Computed values

Formula; Symmetry; System; Method; Remark; Isotropic ¹⁷⁷Hf hyperfine coupling a [MHz]; Axial ¹⁷⁷Hf hyperfine coupling b (A∥ = a + 2b) [MHz]
monoclinic HfO2; P21/c; Nb on Hf's site next to Zr on Hf's site, charge -1, spin 1, about C1 symmetry, nucleus: Hf with 7 O at 2.06 to 2.25 Å, 3.39 Å from the atom with the most spin; r2SCAN on HSE06 geometries; "hardly checked against measurements for such a metal; the isotropic part lacks core polarization"; 6.03; -0.17